Simulation summary

HSE06 on r2SCAN geometries run on amorphous Ga2O3, O atom (bonded to 3 Ga; 2.51 Å from the defect) at an O vacancy (charge 0; the missing O was bonded to 3 Ga; nearest metals Ga at 1.4 Å, Ga at 1.5 Å, Ga at 2.8 Å, Ga at 3.2 Å and Ga at 3.3 Å) (remark: such values missed their lab check; a learned potential made the glass) finished: quadrupole coupling C_Q of ¹⁷O = 5.74 MHz
HSE06 ΔSCF on r2SCAN geometries run on monoclinic hafnium oxide (space group No. 14), pair made of a Sc-on-Hf substitution and an Y-on-Hf substitution (Sc_Hf–Y_Hf), charge 0, atom: Sc with 7 O at 2.06 to 2.29 Å, part of the defect (remark: such values missed their lab check, which had only other elements) finished: core-level Sc 2p binding-energy shift (relative to Sc on Hf's site at charge -1) = 0.31 eV
PBEsol ΔSCF on r2SCAN+rVV10 geometries run on bare Rh(111) surface, Cl atom (in Cl2OW; bonded to W, and to Rh of the surface) of reacted WOCl4 (split into Cl2OW (on Rh) and 2 × Cl (on Rh)), surface coverage 1.01 nm⁻² (remark: not checked against measurements; other products may be lower) finished: core-level Cl 2p3/2 binding-energy shift (relative to Cl bonded to W in gaseous WOCl4, after adding the adsorbate-free surface's work function) = -1.87 eV
r2SCAN+rVV10 run on hydroxylated α-Al2O3(0001) with 15.3 bridging OH per nm², reaction O-Ti(OiPr)3* + H2O → O-Ti(OH)(OiPr)2* + iPrOH (co-reactant's ligand exchange; following O-H* + Ti(OiPr)4 → O-Ti(OiPr)3* + iPrOH; the grafted Ti is bonded to one O and two OH of the surface), A_cell = 1.37 nm² finished: H-O distance at the transition state (a bond that the reaction forms) = 1.10 Å, Ti-O distance at the transition state (a bond that the reaction forms) = 2.08 Å, O-H distance at the transition state (a bond that the reaction breaks) = 1.32 Å, Ti-O distance at the transition state (a bond that the reaction breaks) = 2.31 Å, lower bound on the transition state's imaginary frequency = 270 cm-1
HSE06 on r2SCAN geometries run on a-In–Ga–Zn–O with cation ratio In:Ga:Zn = 1:1:2, O atom (bonded to 1 In, 1 Ga and 1 Zn; 3.09 Å from the defect) at interstitial H (charge -1; as H on metal; nearest metals Zn at 1.6 Å, Ga at 1.8 Å, Zn at 2.9 Å, Ga at 3.0 Å and Ga at 3.3 Å) (remark: such values missed their lab check; a learned potential made the glass; usually not the lowest form at this charge; includes a lasting rearrangement of the glass) finished: quadrupole coupling C_Q of ¹⁷O = 4.71 MHz
rev-vdW-DF2 run on 4H-SiC(0001) passivated with one OH group per surface silicon, band of the torsion of OH bonded to Si (mixed with the bend of OH bonded to Hf and Si; one mode per cell) at the reacting site after the step O-H* + HfCl4 → O-HfCl3* + HCl, 1.0 nm² per periodic cell (remark: not checked against measurements; an idealized termination; the product may have lower forms) finished: infrared intensity (per cell, field normal to the surface) = 0.1 km/mol
PBEsol run on cluster of 2 titanium atoms on the tungsten (110) surface with half a monolayer of oxygen ordered (2×1) in threefold hollow sites, lowest-energy configuration found, surface reaction allowed (remark: the same calculation in r2SCAN+rVV10 missed its lab check; it reacts with the surface, and a lower structure may well be missing) finished: binding energy per atom against isolated adatoms (positive if bound) = 0.77 eV, energy per atom relative to the bulk metal = -0.86 eV, binding energy per atom against free atoms (positive if bound) = 6.68 eV
optB86b-vdW on r2SCAN geometries run on titanium nitride (space group No. 225), Rh diffusing by the vacancy mechanism, on the N sublattice, in a pair with one N vacancy (remark: not checked against measurements) finished: solute-vacancy binding energy (positive if they attract) = 0.04 eV